Calculated properties

According to HSE06-D3(BJ)//r2SCAN+rVV10, the reaction O-AlMe(OiPr)* + O3 → O-AlMe(OCMe2-OOOH)* (oxidant's insertion; following O-H* + AlMe2(OiPr) → O-AlMe(OiPr)* + CH4; the grafted Al is bonded to one O and one OH of the surface) on hydroxyl-terminated α-Al2O3(0001), 15.3 bridging OH per nm² (1.37 nm² supercell) (remark: not checked against measurements) has a reaction energy with the separated reactants as the zero of energy, to the product of -2.47 eV and an E(product, best site found) − E(separated reactants) of -2.67 eV.
At the r2SCAN+rVV10//rev-vdW-DF2 level, the reaction WF6* + AlH2* → WF5* + AlH2F* on W(110) (remark: this method puts whole depositions too far uphill; an adsorbed state has a lower form, perhaps behind a barrier) shows a reaction energy with each species adsorbed separately of -3.18 eV.
At the RPBE//rev-vdW-DF2 level, cyclo[CH2CH2CHCHCH]* → CpH* + H* on Ir(100) (remark: not checked against measurements) shows a reaction energy with each species adsorbed separately of -0.69 eV.
At the rev-vdW-DF2 level, the reaction ZrHF3* → ZrF3* + H* on Al-terminated D023-ZrAl3(110) (remark: this method puts whole depositions too far uphill) shows a reaction energy with each species adsorbed separately of 0.55 eV.
According to optB88-vdW//rev-vdW-DF2, the reaction SiH2I2* → SiHI2* + H* on Si-terminated C54-TiSi2(111) precovered with 5.9 I per nm² (1.36 nm² cell) (remark: not checked against measurements; the surface itself rearranges; the layer rearranges into a higher form than its reference, and a lower one may exist; the layer has a lower arrangement that the search missed) has a reaction energy with each species adsorbed separately of 0.13 eV.
According to rev-vdW-DF2, the formation of SiH2Cl* and Cl* from SiH2Cl2* on the Co/Si-terminated CoSi(100) slab with PF3 preadsorbed at a surface density of 4.3 nm⁻² (supercell area of 1.17 nm²) (remark: not checked against measurements) has a reaction energy with each species adsorbed separately of -0.32 eV.
At the r2SCAN+rVV10//rev-vdW-DF2 level, the decomposition of SiBr3I* into SiBr3* and I* over the Mo/Si-terminated (110) facet of MoSi2 in its tetragonal phase (remark: not checked against measurements) shows a reaction energy with each species adsorbed separately of -0.62 eV.
According to optB88-vdW//rev-vdW-DF2, the reaction Hf(CH3O)(MeCp)2* → Hf(MeCp)2* + CH3O* on Hf/N-terminated HfN(100) (remark: this method puts whole depositions too far uphill) has a reaction energy with each species adsorbed separately of 0.33 eV.
According to r2SCAN+rVV10, the reaction Me* → CH2* + H* (ligand's decomposition on a metal; following CH4 → Me* + H) on bare Cu(111) surface (0.88 nm² supercell) (remark: not checked against measurements) has an E_rxn of 0.80 eV and a reaction energy to the product at the most stable site found of 0.73 eV.
At the rev-vdW-DF2 level, CHCN(ads) → CH(ads) + CN(ads) on η2-phase CuAl(001), Al/Cu-terminated, Miller indices referred to axes b < c < a (remark: not checked against measurements) shows a reaction energy with each species adsorbed separately of 0.65 eV.
According to optB88-vdW//rev-vdW-DF2, CH3OH* → CH3O* + H* on ethylbenzene-precovered Mo(321) (1.2 molecules/nm²) (1.67 nm² cell, PhEt: ethylbenzene) (remark: not checked against measurements) has a reaction energy with each species adsorbed separately of -1.89 eV.
According to optB88-vdW//rev-vdW-DF2, CH2NH_ads → CHNH_ads + H_ads on aluminum-terminated Ni2Al3(10-11) (remark: not checked against measurements) has a reaction energy with each species adsorbed separately of -0.14 eV.